Task: estimate the HSE06 on r²SCAN geometries result for a Ga atom (bonded to 4 O at 1.82 to 1.87 Å) (the lower in coupling of 2 such) in amorphous InGaZnO4 of low density (5.53 g/cm³) (defect-free, quenched sample 8) (remark: such values missed their lab check; a learned potential made the glass).
Answer: ⁷¹Ga quadrupole coupling constant (C_Q) -10.6 MHz

Task: estimate the HSE06 on r²SCAN geometries result for a Ga atom (bonded to 4 O; 3.07 Å from the defect) at an O vacancy (charge 0; the missing O was bonded to 3 Ga; nearest metals Ga at 1.7 Å, Ga at 1.9 Å, Ga at 3.1 Å, Ga at 3.2 Å and Ga at 3.7 Å) in non-crystalline Ga$_2$O$_3$ (remark: such values missed their lab check; a learned potential made the glass; includes a lasting rearrangement of the glass).
Answer: ⁷¹Ga quadrupole coupling constant (C_Q) -23.0 MHz